[PBEsol] α-cristobalite SiO2(101) surface with 4.9 single silanol groups per nm², band of the O-H stretch of hydrogen-bonded OH bonded to Si (the higher in wavenumber of 2 such; one mode per cell) at the reacting site before the step Ge-O-H* + HfCl4 → Ge-O-HfCl3* + HCl (earlier: GeCl4 binds at O-H and loses Cl as HCl, then H2O replaces the grafted group's Cl with OH, releasing HCl (three times)), cell covering 1.6 square nanometres (remark: not checked against measurements): infrared intensity per cell for polarization perpendicular to the surface = 320 km/mol
[r2SCAN+rVV10] otherwise hydrogen-covered silicon (111) face, band of the Si-H stretch of SiH bonded to three Si (2 modes per cell) at the reacting site after the step B2H6(g) → BH3* + BH3(g) (at two neighbouring top atoms (bare Si and bare Si)), cell covering 1.2 square nanometres (remark: not checked against measurements; the product may have lower forms): infrared intensity per cell for polarization perpendicular to the surface = 9.3 km/mol